{"compound": "Sc4InAlBN7", "space_group": "Cm", "method": "PET-OMAD-S (machine-learned potential)", "remark": "doubtful: the cell and its end members may not have kept one structure", "alloy formation enthalpy from the Cm parent compounds Sc₄InAl₂N₇ and Sc₄InB₂N₇ [meV atom⁻¹]": 81.52}